Calculated properties

HSE run on O-vacancy defect near the interface of an amorphous ZrO2 film on amorphous SiO2, layer: amorphous ZrO2, distance from interface 2: 2.0 Å, bonded atoms: 3 Zr (remark: one site in one model; shallow levels aren't counted; a lower structure may be missing) finished: stable charge state at the a-ZrO2 VBM = 2 e, thermodynamically stable charge state for EF at the a-ZrO2 CBM = 0.00 e